DFT results

| Formula | Space group | Case | Method | Remark | Isotropic component of the aluminum-27 hyperfine interaction [MHz] | ²⁷Al dipolar hyperfine coupling b (A$_{∥}$ = a$_{iso}$ + 2b) [MHz] |
|---|---|---|---|---|---|---|
| wurtzite AlN | P6$_{3}$mc | native N interstitial complexed with a native N interstitial, charge +1, spin 1/2, about C1 symmetry, nucleus: Al with 4 N at 1.85 to 1.88 Å, 2.91 Å from the atom with the most spin | PBEsol on HSE06 geometries | the isotropic part lacks core polarization | 21.2 | 2.27 |
| α-Al$_{2}$O$_{3}$ | R-3c | Al-site Co, charge -1, spin 3/2, about C3 symmetry, nucleus: Al with 6 O at 1.81 to 1.99 Å, 3.18 Å from the atom with the most spin, mean of 3 alike | PBEsol on HSE06 geometries | the isotropic part lacks core polarization | -0.17 | 0.57 |
| HfO$_{4}$Zr | Pc | Hf-site Si complexed with Zr-site Al, polar orthorhombic phase, Hf and Zr in alternate (001) planes, charge 0, spin 1/2, about C1 symmetry, nucleus: Al with 6 O at 1.91 to 2.12 Å, part of the defect, 4.34 Å from the atom with the most spin | r2SCAN on HSE06 geometries | a lower, rearranged state exists; the isotropic part lacks core polarization | -0.32 | 0.21 |